First-principles data

H3PO4 attack on a Si(OH)3-OSi(OH)3 cluster representing SiO2 with Si–O bond rupture in aqueous medium, 6 additional explicit waters, etchant concentration 1 mol/L, associative mechanism, alternative to the lowest-energy path located; ωB97M-V/C-PCM//B3LYP-D4 (remark: this method missed its lab check); Gibbs energy barrier at 25 °C (largest rise from the reactants or any minimum reached first): 78.7 kJ/mol
Ta on the Al site at the (112)[1-10] symmetric tilt grain boundary of θ-CuAl2, solute coverage 1.21 atoms/nm²; RPBE (remark: not checked against measurements; may include another fault beside the boundary; a lower structure may exist); segregation energy from the same sort of site in bulk CuAl2 (negative if bound) (most stable site): -0.46 eV
molybdenite (molybdenum(IV) sulfide) (P6_3/mmc), (P_S–Nb_Mo) defect complex, 2H structure, lattice parameters fixed at measured values, net charge 0; r2SCAN; Bader charge of S (one atom 4.0 Å from the defect's centre): -0.64 e; Bader charge of S (mean over 2 atoms 4.1 Å from the defect's centre): -0.63 e; Bader charge of Mo (mean over 2 atoms 4.1 Å from the defect's centre): 1.24 e
alpha-quartz silicon dioxide, (Ge_Si–B_Si) defect complex, total magnetization (μB): 1 for q = 0, 0 for q = -1; DD-r²SCAN (remark: such values missed their lab check); relaxation energy (charge 0, from the geometry of charge -1): 1.75 eV; relaxation energy (charge -1, from the geometry of charge 0): 2.52 eV
amorphous multicomponent oxide with In, Ga and Zn cations in a mole ratio of 1:1:2, Zn atom (bonded to 4 O; 3.52 Å from the defect) at an O vacancy holding one H (charge +1; as H on metal; the missing O was bonded to 1 Ga and 3 Zn; nearest metals Zn at 1.8 Å, Zn at 1.8 Å, Zn at 2.2 Å, Ga at 2.7 Å and Zn at 3.3 Å); r2SCAN (remark: not checked against measurements; a learned potential made the glass; without the cell's charged background, about 0.2 eV higher per unit of positive charge; with the core hole its sign may differ); initial-state Zn 1s binding-energy shift (relative to its element's mean in the defect-free film): -0.05 eV; initial-state Zn 1s binding-energy shift (relative to the same atom without the defect): -0.07 eV
(-111)-oriented monoclinic HfO2 after surface hydroxylation (2.3 × 10¹⁴ terminal and 2.3 × 10¹⁴ bridging OH groups/cm²), surface Hf atom (bonded to 7 O; 1.5 Å below the adsorbate-free surface's top heavy atom) beside reacted Ta(NtBu)(NEt2)3 (turned into C16H40N4Ta (with H from the slab, on O)), surface coverage 0.57 nm⁻²; r²SCAN+rVV10 (remark: other products may be lower); shortest bond length Hf-O: 2.02 Å; longest bond length Hf-O: 2.38 Å
Si vacancy containing 3 extra H near the interface of an amorphous SiO2 film on amorphous InGaZnO4, 1.8 Å into the a-SiO2 from interface 1; r2SCAN (remark: one site in one model; includes a wider rearrangement of the stack; not checked against measurements); binding energy (positive if bound) relative to 3 separate atoms of interstitial H 4.1 Å into the amorphous SiO2 (Fermi level at the VBM of amorphous InGaZnO4): 1.57 eV
bare Ir(111), band of the rock of CH3 bonded to N (the highest in wavenumber of 3 such; one mode per cell) at the reacting site before the step NMe2* + H* → HNMe2 (earlier: HNMe2 dissociates at a bond to H), 1.0 nm² cell; rev-vdW-DF2 (remark: such values missed their lab check in r2SCAN+rVV10); harmonic wavenumber: 1156 cm-1
hexagonal lanthanum(III) oxide, Y_La, charge -1, spin 1/2, about Cs symmetry, nucleus: La with 7 O at 2.30 to 2.76 Å, 6.74 Å from the atom with the most spin; HSE06 (remark: the defect's images may have set the spin's place); net spin on the atom (in its Voronoi cell): 0.005 electrons; net d spin on the atom (in its PAW sphere): 0.003 electrons; net f spin on the atom (in its PAW sphere): 0.002 electrons
bare anatase TiO2(101), reaction AlCl3 → AlCl2* + Cl* (dissociative adsorption), 1.16 nm² cell; transition-state theory on r²SCAN+rVV10 (remark: this method missed its lab check on barriers); log10 of the rate constant of crossing the barrier in s⁻¹ (from the adsorbed state, 100 °C): -0.7; log10 of the rate constant of crossing the barrier in s⁻¹ (from the adsorbed state, 200 °C): 2.1; log10 of the rate constant of crossing the barrier in s⁻¹ (from the adsorbed state, 300 °C): 3.9; log10 of the rate constant of crossing the barrier in s⁻¹ (from the adsorbed state, 400 °C): 5.2
clean GaAs(110), Pt atom (bonded to 4 C, and to As of the surface) of intact adsorbed Pt(MeCp)Me3, surface coverage 0.74 nm⁻²; r²SCAN ΔSCF on r²SCAN+rVV10 geometries (remark: its lab check passed, but had no case like this; partly dissociated, with a bond stretched by over 18%; its calibration, in a metal, may not carry over; less sure for a transition metal in a compound); core-level Pt 4f7/2 binding energy (from the vacuum level of the adsorbate-free surface, calibrated to one measured line): 78.35 eV
monoclinic ZrO2 (P21/c), Ga on Zr's site next to a vacancy of O, charge -2, spin 1/2, on the O site with 3 Zr at a mean 2.09 Å, about C1 symmetry, nucleus: Zr with 7 O at 2.09 to 2.27 Å, 3.36 Å from the atom with the most spin; PBEsol on HSE06 geometries (remark: hardly checked against measurements for such a metal; the orbital term is left out, and may be large; the isotropic part lacks core polarization); axial ⁹¹Zr hyperfine coupling b (A∥ = a + 2b): -3.74 MHz
CH3CH(CH3)OH* → CH3CH(CH3)O* + H* step on the (0001) facet of Ru precovered with 0.6 p-cymene per nm², 1.59 nm² cell, cymene: p-cymene; r²SCAN+rVV10//rev-vdW-DF2 (remark: the same calculation in rev-vdW-DF2 missed its lab check on clean surfaces' barriers; the clean surface's cell may differ in width); energy of the transition state less that on the clean surface, both relative to the gas: 0.03 eV
ferroelectric LN, Co_Nb; r²SCAN with HSE06 band edges (remark: less sure for a partly filled d or f shell; a charge may not be stable; the host's gap is unsure; this method missed its lab check); transition level above valence band (+1/0): 1.60 eV; transition level below conduction band (+1/0): 3.43 eV; transition level above valence band (0/-1): 1.81 eV; transition level below conduction band (0/-1): 3.22 eV
amorphous GaZnO_x (Ga/Zn = 1/1), Zn atom (bonded to 3 O and 1 H; to 4 O without the defect; 1.95 Å from the defect) at an O vacancy holding two H (charge +2; as one H on metal and a hydroxyl; the missing O was bonded to 2 Ga and 1 Zn; nearest metals Ga at 1.8 Å, Zn at 2.2 Å, Ga at 2.9 Å, Zn at 3.1 Å and Ga at 3.2 Å); r2SCAN (remark: not checked against measurements; a learned potential made the glass; without the cell's charged background, about 0.2 eV higher per unit of positive charge; with the core hole its sign may differ); initial-state Zn 1s binding-energy shift (relative to its element's mean in the defect-free film): 0.92 eV; initial-state Zn 1s binding-energy shift (relative to the same atom without the defect): 0.74 eV
[Hf(C6H4O2)2(OH)2]²⁻(aq), octahedral, singlet, ligand bound by 4 phenolic O; ligand, in any protonation state: catecholate; B3LYP-D4/C-PCM with 12 explicit outer waters; mean bond length from Hf to the ligand's phenolic O: 2.149 Å; mean bond length from Hf to hydroxide: 2.067 Å; number of hydrogen bonds donated to the outer waters: 1; number of hydrogen bonds accepted from the outer waters: 10